crystal, method, "shortest C-W distance (adsorbate C, surface W) [Å]", "shortest H-W distance (adsorbate H, surface W) [Å]", longest intra-adsorbate C-H bond length [Å], largest C-C bond length inside the adsorbate [Å]
W(110) with adsorbed CH₃C(CH₂)CH₂, rev-vdW-DF2, 2.17, 2.08, 1.16, 1.50